Simulation summary

* SrBNCl2 [R3m]: r2SCAN+rVV10 net spin moment 0.0 μB/atom
* Ir5Ga4Sn [I4mm, #107]: r2SCAN net spin moment 0.0 μB/atom
* AcTc2C2 [Fddd, #70]: r2SCAN net spin moment 0.0 μB/atom
* strontium aluminum niobate [Fm-3m, #225]: r2SCAN net spin moment 0.0 μB/atom
* MgZn2S3 [Cmc21]: r2SCAN+rVV10 net spin moment 0.0 μB/atom
* ThRu3Si2 [P6/mmm]: r2SCAN+rVV10 net spin moment 0.0 μB/atom
* In2Ti5N4 [P-3m1, #164]: r2SCAN net spin moment 0.0 μB/atom
* orthorhombic BaZn2As2: r2SCAN+rVV10 net spin moment 0.0 μB/atom
* PtIn [P213, #198]: r2SCAN net spin moment 0.0 μB/atom
* TiTeS [P3m1]: r2SCAN+rVV10 net spin moment 0.0 μB/atom
* CuCrVO7 [P1]: r2SCAN+U net spin moment 0.0 μB/atom
* UCr2Si2 [I4/mmm, #139]: PBE net spin moment 0.5 μB/atom
* Y4Te3S4 [C2/m]: r2SCAN net spin moment 0.0 μB/atom
* Eu2BeSiF2 [R3m, #160]: r2SCAN (remark: the magnetic order is undecided) net spin moment 2.3 μB/atom
* HfSiAs [I4/mmm, #139]: r2SCAN net spin moment 0.0 μB/atom
* CoSbTe [P21/c, #14]: r2SCAN+rVV10 net spin moment 0.0 μB/atom
* LiMgI3 [C2/m, #12]: r2SCAN+rVV10 net spin moment 0.0 μB/atom
* Cs2BaH4 [I-42d, #122]: r2SCAN net spin moment 0.0 μB/atom
* Ca2NdMg4Ge4 [Immm]: r2SCAN (remark: 4f moments left out) net spin moment 0.0 μB/atom
* B2 RhGa: r2SCAN net spin moment 0.0 μB/atom
* Cs2LiScBr6 [P-6m2, #187]: r2SCAN+rVV10 net spin moment 0.0 μB/atom
* ThSnBr6 [P42/m, #84]: r2SCAN+rVV10 net spin moment 0.0 μB/atom
* PbSnF8 [Pmma, #51]: r2SCAN+rVV10 net spin moment 0.0 μB/atom
* Na3Mg2SbO6 [C2/m, #12]: r2SCAN+rVV10 net spin moment 0.0 μB/atom